When the recoil ejection of SiH from the surface of Si0.5Ge0.5(100) (2×1), H-capped on every dimer atom, with 6.5 nm⁻² of extra O added (center-of-mass impulse on SiH along the outward normal, with its Si atom 1.21 Å below the highest atom and 3 Si-O bonds to the substrate, cell area 1.22 nm², T = 0 K) is calculated with r2SCAN molecular dynamics (remark: not checked against measurements), the outward E_kin of SiHO after escape (estimate for 19.42 eV recoil) is 0.73 eV and the outward E_kin of SiHO after escape (estimate for 20.49 eV recoil) is 1.72 eV.